Computed values

- K₃Na₂AgTe₃ in Amm2, no. 38: PBEsol (remark: doubtful: the cell and its end members may not have kept one structure) E_mix (ref. KNaTe and KAgTe, both P6̄2m) 3.939 meV per atom